Computed values

Calculations on Tm$_2$MgSe$_4$ spinel with r2SCAN+rVV10 yield an effective mass of electrons of 0.40 mₑ.

Calculations on TlSrTeBr in #160 with r2SCAN+rVV10 yield an E(VB) − E(VB−1) of 0.36 eV.

With r2SCAN+rVV10, we obtain for ordered RbLiPSe$_3$ in #12 an effective electron mass in the b direction of 0.27 mₑ, a m$_e$*[100] of 0.55 mₑ and a conduction-band effective mass normal to the (001) plane of 19 mₑ.

With r2SCAN+rVV10, we obtain for AgBi$_6$S$_9$ in #12 a ⟨q$_{Bader}$⟩(Ag) of 0.49 e, a ⟨q$_{Bader}$⟩(Bi) of 1.27 e and a ⟨q$_{Bader}$⟩(S) of -0.90 e.

With r2SCAN+U shifted to the HSE06 gap, we obtain for BaNd$_2$NiO$_5$ in #71 a RI at 589 nm (along a) of 2.09, a refractive index n$_b$ at 589 nm of 2.08 and an index of refraction for c-polarized light (589 nm) of 2.12.

Calculations on C$_{10}$H$_7$F$_3$O$_3$ in #2 with r2SCAN+rVV10 shifted to the HSE06 gap yield a refractive index for 589 nm light polarised at an angle of 30° to the b-axis of 1.50, a RI at 589 nm (42° from the c axis) of 1.79 and a real part of the refractive index at 589 nm with the electric field 40° off the a axis of 1.91.

Calculations on Co$_2$Ni$_8$Pd in #12 with r2SCAN yield an electric field gradient V$_{zz}$ at Co of 1.14 ×10²¹ V/m², an EFG asymmetry (Co) of 0.15, an unsigned quadrupole coupling constant (QCC) of Co of 11.6 MHz, a position of the highest-frequency peak in the cobalt NQR spectrum of 2.48 MHz, an electric field gradient V$_{zz}$ at Pd of 0.30 ×10²¹ V/m² and an EFG asymmetry (Pd) of 0.00.

Calculations on C24H40N2Si2 in P-1 with r2SCAN+rVV10 shifted to the HSE06 gap yield a static refractive index n(0) of 1.68, a high-frequency dielectric constant of 2.82, a real refractive index (589 nm) of 1.72, an optical anisotropy Δn in the long-wavelength limit of 0.220, a Δn at 589 nm of 0.260 and an Abbe value of 25.

With r2SCAN+rVV10, we obtain for Y$_6$Sn$_2$AsTe$_3$ in #12 a V/N of 28.8 Å³ per atom.

Calculations on Ti$_3$O$_5$(SO$_3$) in #1 with r2SCAN+U yield a formation energy per atom of -2.68 eV atom⁻¹.

Calculations on CaPd$_2$Si in #62 with r2SCAN yield a C11 of 148 GPa, a C12 of 95.4 GPa, a C13 of 77.0 GPa, a C22 of 205 GPa, a C23 of 75.7 GPa and a C33 of 151 GPa.

Calculations on K$_3$VO$_2$(SO$_4$)$_2$ in #4 with r2SCAN yield a shear modulus of elasticity of 12.6 GPa, a Young's modulus (Y) of 32.2 GPa, a Poisson coefficient of 0.27, a density of 2.52 g cm⁻³, a bulk modulus under hydrostatic loading of 23.4 GPa and an elastic anisotropy (universal index) of 0.38.